Computed values

When LaLuAl2O6 (I-42m, #121) (ε_biax = +1% in the (001) plane) is calculated with PBE+D4, the hole effective mass mh* harmonically averaged over directions is 1.136 mₑ.
When BaSrTi2O6 (P4/mmm, #123) ([110] axis strained uniaxially by -1%) is calculated with DFT-PBE (remark: doubtful), the hole effective mass mh* harmonically averaged over directions is 1.179 mₑ.
When K2TaSbO6 (P4/mmm) (+2% uniaxial strain along [110]) is calculated with rSCAN (remark: doubtful), the hole effective mass mh* harmonically averaged over directions is 1.227 mₑ.
When a sheet of SnBiSbTe4 (uniaxial strain εyy = +2%, y in-plane and ⊥ shortest lattice vector) is calculated with LAK, the hole effective mass mh* harmonically averaged over directions is 0.351 mₑ.
We ran WC on CdGeO3 (R-3c, #167) (ε_biax = -2% in the (0001) plane) and found that its hole effective mass mh* harmonically averaged over directions is 1.785 mₑ.
When ilmenite-type MnNiO3 ([1-100] axis strained uniaxially by +3%) is calculated with DFT-PBE (remark: not the ground state; doubtful: the gap is so narrow that the bands may be inverted), the hole effective mass mh* harmonically averaged over directions is 1.715 mₑ.
When Y3In3AlGaN8 (Cm, #8) ([001] axis strained uniaxially by +1.2%) is calculated with DFT (LDA) (remark: doubtful), the hole effective mass mh* harmonically averaged over directions is 1.296 mₑ.
We ran PBE+U on TiSiO4 (P-3m1, #164) and found that its hole effective mass mh* harmonically averaged over directions is 1.232 mₑ.
When Pb3HfTi2O9 (Cmmm) is calculated with DFT-PBE (remark: doubtful), the hole effective mass mh* harmonically averaged over directions is 0.475 mₑ.
We ran DFT-PBEsol on ordered Mg0.5Zn0.5Se (P-4m2, #115) (ε_biax = -0.5% in the (100) plane) and found that its hole effective mass mh* harmonically averaged over directions is 0.335 mₑ.
We ran DFT-PBEsol on Sc3YIn2Ga3N9 (P31m, #157) ([1-100] axis strained uniaxially by -2%) (remark: doubtful) and found that its hole effective mass mh* harmonically averaged over directions is 0.624 mₑ.
When HfSi3O8 (P2/m, #10) is calculated with rev-vdW-DF2, the hole effective mass mh* harmonically averaged over directions is 1.616 mₑ.
When InAl2AsSb2 (Cm, #8) is calculated with WC, the hole effective mass mh* harmonically averaged over directions is 0.121 mₑ.
We ran mBJ on Cd2SO4 (P2/c, #13) and found that its hole effective mass mh* harmonically averaged over directions is 0.848 mₑ.
We ran DFT-PBEsol on ScAlIn2O6 (R3, #146) (remark: doubtful) and found that its hole effective mass mh* harmonically averaged over directions is 2.461 mₑ.
We ran DFT (LDA) on MgV2O6 (C2/m) (at 8 GPa) and found that its hole effective mass mh* harmonically averaged over directions is 1.786 mₑ.
We ran rev-vdW-DF2 on W4S3Se4Te (Cm, #8) ([010] axis strained uniaxially by -0.8%) and found that its hole effective mass mh* harmonically averaged over directions is 0.960 mₑ, its energy difference ΔE with respect to the unstrained lattice is 0.829 meV atom⁻¹ and its uniaxial stress (tension positive) is -1.575 GPa.
We ran SCAN on InScGaAlS6 (R3, #146) (remark: doubtful) and found that its hole effective mass mh* harmonically averaged over directions is 0.982 mₑ.
We ran DFT-PBE on Ga5AlP6 (P3m1, #156) ([1-100] axis strained uniaxially by -0.5%) and found that its hole effective mass mh* harmonically averaged over directions is 0.268 mₑ, its energy difference ΔE with respect to the unstrained lattice is 0.237 meV atom⁻¹ and its uniaxial stress (tension positive) is -0.645 GPa.
When ordered Hf0.5Zr0.5O2 (P21/m, #11) ([100] axis strained uniaxially by +0.5%) is calculated with DFT-PBEsol (remark: doubtful), the hole effective mass mh* harmonically averaged over directions is 1.196 mₑ.
We ran DFT-PBEsol on Pb5Zr3Sn2O15 (R3m) (remark: doubtful) and found that its hole effective mass mh* harmonically averaged over directions is 1.928 mₑ.
When tetragonal BaTiO3 (P4mm, #99) ([001] axis strained uniaxially by +1.6%) is calculated with DFT-PBE (remark: doubtful), the hole effective mass mh* harmonically averaged over directions is 1.276 mₑ.
We ran DFT-r2SCAN on Na5LiS6 (Amm2, #38) and found that its hole effective mass mh* harmonically averaged over directions is 0.967 mₑ.
We ran DFT-PBE on TiSiC2 (R3m, #160) and found that its hole effective mass mh* harmonically averaged over directions is 1.428 mₑ.
We ran DFT-PBE on ordered Ge0.125Si0.875C (R3m, #160) and found that its hole effective mass mh* harmonically averaged over directions is 0.602 mₑ.
When YAlN2 (R-3m, #166) is calculated with DFT (LDA), the hole effective mass mh* harmonically averaged over directions is 0.451 mₑ, the Hill-averaged shear modulus GH is 106.8 GPa, the E_Hill is 273.0 GPa, the elastic constant C11 is 362.2 GPa and the elastic constant C12 is 140.2 GPa.
We ran DFT (LDA) on In4Se3S (P3m1) (remark: doubtful: the gap is so narrow that the bands may be inverted) and found that its hole effective mass mh* harmonically averaged over directions is 0.110 mₑ.
When SnSiCO6 (P2, #3) is calculated with DFT-PBE, the hole effective mass mh* harmonically averaged over directions is 2.551 mₑ.
We ran RPBE on In2GaAl3N6 (P31m) and found that its hole effective mass mh* harmonically averaged over directions is 0.491 mₑ.
We ran DFT-PBE on ordered In0.5Al0.5Sb (P-4m2, #115) (strained +1.5% in shear between [001] and [110]) and found that its hole effective mass mh* harmonically averaged over directions is 0.105 mₑ, its energy difference ΔE with respect to the unstrained lattice is 0.719 meV atom⁻¹ and its τ is 0.456 GPa.
We ran DFT-r2SCAN on BN (P-6m2) (remark: doubtful) and found that its hole effective mass mh* harmonically averaged over directions is 0.950 mₑ.
When ordered Mg0.25Cd0.75O (P-43m, #215) is calculated with vdW-DF2 (remark: doubtful), the hole effective mass mh* harmonically averaged over directions is 2.463 mₑ.